reaction MoCp(CO)2(NO)(g) + 1/6 (CH3)3CNH2(g) → Mo(s) + 1/6 CH3C(CH2)CH3(g) + 11/8 CH2CHCCH(g) + 3/2 CO2(g) + 7/12 N2(g); RPBE//rev-vdW-DF2 (remark: this method missed its lab check, putting depositions too far uphill); electronic reaction energy: 1.32 eV; reaction free energy with each gas at 1 bar (200 °C): -0.69 eV; reaction free energy with each gas at 1 bar (300 °C): -1.08 eV; reaction free energy with each gas at 1 bar (400 °C): -1.47 eV
Ta(NH2)Cl adsorbed on (10-11)-oriented ε-TaN terminated by nitrogen atoms; rev-vdW-DF2; shortest bond from adsorbate Ta to surface N: 1.98 Å; shortest bond from adsorbate Ta to surface Ta: 2.79 Å; shortest bond from adsorbate N to surface Ta: 2.17 Å; Ta-Cl bond length within the adsorbate: 2.33 Å; Ta-N bond length within the adsorbate: 2.16 Å; longest N-H bond length within the adsorbate: 1.03 Å
dissociative (e,2e) reaction of gas-phase AsHI leading to neutral AsI and the H⁺ ion; B2GP-PLYP-D3(BJ)//ωB97X-D3(BJ) (remark: not checked against measurements); thermochemical threshold energy at 0 K: 16.23 eV
loss of one H atom from adsorbed CH3NHCH2 to the Ru(0001) surface, leaving CH3NHCH* and H*; optB88-vdW//rev-vdW-DF2 (remark: not checked against measurements); reaction energy (each species adsorbed separately): -0.19 eV
gaseous YCp2⁻, singlet, anion of: bis(cyclopentadienyl)yttrium; ωB97X-D3(BJ); shortest Y-C distance (center to ligand): 2.646 Å; longest Y-C distance (center to ligand): 2.669 Å; Cp-Y-Cp angle: 129 degrees
Nb7P4 (space group C2/m); r²SCAN+rVV10//rev-vdW-DF2 (remark: not checked against measurements); harmonic free energy of formation at 200 °C (from solid Nb and black phosphorus): -0.962 eV/atom; harmonic free energy of formation at 300 °C (from solid Nb and black phosphorus): -0.956 eV/atom; harmonic free energy of formation at 400 °C (from solid Nb and black phosphorus): -0.950 eV/atom
the gas-phase dissociation BCl3(NCMe) → BCl3 + MeCN, NCMe: acetonitrile; PBE0-D3(BJ)//ωB97X-D3(BJ) (remark: not checked against measurements); bond dissociation energy at 0 K: 0.40 eV
Al on Hf's site in a stack of monoclinic HfO2(001) between TaN(001) electrodes, in m-HfO2, 8.8 Å from the outermost atomic plane of the electrode at interface 2, coordinated by 7 O, 7.5×10¹³ cm⁻²; LAK (remark: one site in one model; not checked against measurements); formation energy at the electrode's Fermi level (against fcc Al and hcp Hf): 1.44 eV
Ti5Si3 (space group P63/mcm), vacant silicon site; r2SCAN meta-GGA (remark: not checked against measurements; uses lower magnetic states in which it wasn't relaxed); migration volume (along c): 1.8 Å³; Vineyard attempt frequency (along c): 51 THz; magnitude of the saddle's imaginary frequency (along c): 5.4 THz
the gas-phase dissociative ionization e⁻ + SnMe(OH)2 → Sn(OH)2 + CH3⁺ + 2 e⁻; ωB97M-V//ωB97X-D3(BJ) (remark: not checked against measurements); thermochemical threshold energy at 0 K: 10.52 eV
tetragonal (P42/nmc) ZrO2 doped with Ta on 12.5% of the cation sites and charge-compensating vacancies on 3.12% of the cation sites, no applied stress, one SQS realization with cell contents Zr27Ta4O64; r2SCAN meta-GGA (remark: not checked against measurements); shortest edge of the pseudocubic cell: 5.082 Å; middle edge of the pseudocubic cell: 5.090 Å; longest edge of the pseudocubic cell: 5.230 Å
GaAs (space group F-43m) doped with 8.1×10²⁰ cm⁻³ Si occupying 3.7% of the Ga sublattice, neutral dopants in a periodic supercell, undoped r2SCAN lattice parameters, without SOC; TASK on r²SCAN geometries (remark: the same calculation in HSE06 missed its lab check); rise of the absorption edge (undoped host with as many electrons in rigid bands): 0.763 eV; optical effective mass (undoped host with as many electrons in rigid bands): 0.214 m_e; unscreened plasma energy (undoped host with as many electrons in rigid bands): 2.29 eV
α-cristobalite-type SiO2(101) with a surface NH2 concentration of 4.9 × 10¹⁸ m⁻², Hf atom (in Cl3Hf; bonded to 3 Cl, and to 3 N of the surface) of the adsorbed product of the step N-H* + HfCl4 → N-HfCl3* + HCl, coverage 0.61 × 10¹⁴ cm⁻²; r²SCAN ΔSCF on r²SCAN+rVV10 geometries (remark: its lab check passed, but had no case like this; one of several forms of this termination; the surface is metastable, as it has a lower form; its calibration, in a metal, may not carry over; the product may have lower forms; less sure for a transition metal in a compound); core-level Hf 4f7/2 binding energy (from the vacuum level of the adsorbate-free surface, calibrated to one measured line): 21.06 eV
β-phase Si3N4 (0001) surface with areal densities of 6.0 NH2/nm² and 6.0 NH/nm², band of the rock of NH2 bonded to Si (the lower in wavenumber of 2 such; 2 modes per cell) at the reacting site after the step N-H* + SiMe3(NMe2) → N-SiMe2(NMe2)* + CH4, 1.5 nm² per periodic cell; DFT (PBEsol) (remark: such values missed their lab check in r2SCAN+rVV10; the product may have lower forms; less sure, as it couples to atoms that were held); harmonic wavenumber (intensity-weighted mean): 858 cm-1
gas-phase dissociation Hf(vinyl)Cl3⁺ → Hf(vinyl)Cl2 + Cl⁺; ωB97M-V//ωB97X-D3(BJ) (remark: not checked against measurements); dissociation energy at 0 K: 8.79 eV
amorphous indium-gallium oxide (1:5 In:Ga), O atom (bonded to 2 Ga; to 3 Ga without the defect; 1.82 Å from the defect) at an O vacancy (charge 0; the missing O was bonded to 3 Ga; nearest metals Ga at 1.5 Å, Ga at 1.8 Å, Ga at 2.1 Å, Ga at 3.2 Å and Ga at 3.5 Å); r2SCAN meta-GGA (remark: such values missed their lab check; a learned potential made the glass); quadrupole coupling C_Q of ¹⁷O: -6.73 MHz; field-gradient asymmetry η: 0.51
wurtzite Al0.75Sc0.25N with germanium substituted on 6.25% of cation sites and a compensating cation-vacancy concentration of 2.08% of cation sites, no applied stress, one SQS realization with cell contents Al32Sc12Ge3N48; r2SCAN meta-GGA; longitudinal sound speed along c at open circuit: 9.01 km/s
wurtzite Al0.75Sc0.25N with silicon substituted on 18.8% of cation sites and a compensating cation-vacancy concentration of 6.25% of cation sites, no applied stress, one SQS realization with cell contents Al24Sc12Si9N48; r²SCAN+rVV10 (remark: this method missed its lab check); optical permittivity perpendicular to c: 4.86; optical permittivity along c: 5.08
BN (space group F-43m), interstitial Mo; r²SCAN with HSE06 band edges (remark: a lower state may be missing; not converged with the cell's size; less sure for a partly filled d or f shell; an unsure finite-size correction; the host's gap may be too narrow); transition level above valence band (+2/+1): 1.93 eV; transition level below conduction band (+2/+1): 3.86 eV
pair of neutral Ru and Cs atoms in vacuum, spin-polarized (unrestricted), lowest state found; scalar-relativistic r²SCAN; expectation value of S² (0.8 Å apart): 0.75; expectation value of S² (0.9 Å apart): 0.75; expectation value of S² (1 Å apart): 0.75; expectation value of S² (1.1 Å apart): 0.75; expectation value of S² (1.2 Å apart): 0.75; expectation value of S² (1.3 Å apart): 0.75
an isolated pair of neutral Sb and W atoms, lowest electronic state found, classical scattering by the repulsive part of the potential, by centre-of-mass energy; scalar-relativistic Hartree-Fock (remark: not checked against measurements); momentum-transfer cross section (at 100 eV): 5.85 Å²; momentum-transfer cross section (at 300 eV): 3.70 Å²; momentum-transfer cross section (at 1000 eV): 2.10 Å²; momentum-transfer cross section (at 3000 eV): 1.18 Å²
gas-phase ion-pair formation e⁻ + c-C4F7 → C4F6⁺ (SMILES FC1(F)[C]C(F)(F)C1(F)F) (rearranged) + F⁻ + e⁻, parent molecule: heptafluorocyclobutyl radical; r²SCAN-D4//ωB97X-D3(BJ) (remark: not checked against measurements); thermochemical threshold energy at 0 K: 8.57 eV
amorphous gallium-zinc oxide (2:1 Ga:Zn), O atom (bonded to 2 Ga and 1 Zn; 2.75 Å from the defect) (the lower in coupling of 2 such) at interstitial H (charge -1; as H on metal; nearest metals Ga at 1.6 Å, Zn at 1.8 Å, Ga at 2.9 Å, Ga at 3.2 Å and Zn at 3.2 Å); HSE06 on r²SCAN geometries (remark: such values missed their lab check; a learned potential made the glass; usually not the lowest form at this charge; includes a lasting rearrangement of the glass); quadrupole coupling C_Q of ¹⁷O: 4.43 MHz
Si0.5Ge0.5(100)-(2×1), with one H on each dimer atom, reaction Si-H* + ZnEt2 → Si-ZnEt* + C2H6 (ligand exchange on a hydrogen-ended surface), 1.22 nm² cell; ωB97M-V//r²SCAN+rVV10 (remark: not checked against measurements; one random arrangement of the alloy); activation barrier (from the adsorbed state): 1.67 eV; transition-state energy (relative to the separated reactants): 1.08 eV; reverse barrier (from the adsorbed products): 2.44 eV; overall barrier (largest rise from any state to a later one, desorption included): 1.67 eV
amorphous gallium-zinc oxide (1:5 Ga:Zn), O atom (bonded to 2 Ga and 1 Zn at 1.78 to 2.00 Å), defect-free quenched configuration #1; LAK on r²SCAN geometries (remark: such values missed their lab check; a learned potential made the glass); quadrupole coupling C_Q of ¹⁷O: 4.70 MHz
missing O atom with Cl added, near the boundary of amorphous HfO2 on amorphous In2O3, 6.5 Å into the a-In2O3 from interface 1; HSE06 hybrid DFT (remark: one site in one model; shallow levels aren't counted); stable charge across the gap of amorphous In2O3: 1 e
freestanding HfO2 membrane with (100) faces and 6 cation layers, derived from the monoclinic P21/c polymorph, 3 H2O adsorbed on each surface per 27 Å² cell; HSE06 on r²SCAN+rVV10 geometries (remark: not checked against measurements; some molecules are loosely bound and turn easily; sensitive to the arrangement of H; the k-mesh can miss a band edge); ionisation energy (face with the higher vacuum level): 8.55 eV; ionisation energy (face with the lower vacuum level): 7.31 eV; electron affinity (face with the higher vacuum level): 2.69 eV; electron affinity (face with the lower vacuum level): 1.45 eV; computed band gap (counting any surface states): 5.86 eV
reaction Al(EtCp)* → Al* + (EtCp)* on Al/Ir-terminated IrAl(110); RPBE//rev-vdW-DF2 (remark: the saddle has no imaginary mode on a rigid slab); activation barrier from the adsorbed reactant: 1.77 eV; energy of the transition state relative to the gas-phase reactant: -0.85 eV
amorphous oxide with a metal composition of In:Ga:Zn = 2:1:2, O atom (bonded to 1 In and 2 Ga; 3.77 Å from the defect) at interstitial H (charge -1; as H on metal; nearest metals Zn at 1.7 Å, Zn at 1.7 Å, In at 2.7 Å, In at 3.2 Å and Zn at 3.4 Å); HSE06 on r²SCAN geometries (remark: such values missed their lab check; a learned potential made the glass; usually not the lowest form at this charge); quadrupole coupling C_Q of ¹⁷O: 3.74 MHz
In in place of one Ti atom 1.3 Å below the Al-terminated Al3Ti(110) surface, In relaxes off the site; rev-vdW-DF2 (remark: this method missed its lab check on pure metals; not fully relaxed); substitution energy (In taken from gaseous InH3 minus 3/2 H2, Ti returned to solid Ti): -0.47 eV; segregation energy (from the like site 4.0 Å deep, negative if this site is favored): -0.51 eV
amorphous Ga2O3 (a-Ga2O3), O atom (bonded to 3 Ga; 3.91 Å from the defect) at an O vacancy (charge 0; the missing O was bonded to 4 Ga; nearest metals Ga at 1.5 Å, Ga at 1.8 Å, Ga at 2.3 Å, Ga at 2.3 Å and Ga at 3.4 Å); HSE06 on r²SCAN geometries (remark: such values missed their lab check; a learned potential made the glass); quadrupole coupling C_Q of ¹⁷O: 6.10 MHz
Cu2O(100) surface bearing 5.6 bridging OH groups per nm², representing the native oxide of copper, reaction Ru(cymene)(chd) → C16H21Ru* + H* (by C-H scission; Ru(cymene)(chd) = (1,3-cyclohexadiene)(p-cymene)ruthenium), lateral cell area 1.43 nm², under 10 Pa of gas; transition-state theory on rev-vdW-DF2//r²SCAN+rVV10 (remark: this method missed its lab check on sticking probabilities; a lower path may exist; crowded by its periodic images; with estimated vibrations); log10 of the rate constant of the reaction from the adsorbed state in s⁻¹ (250 °C): -2.8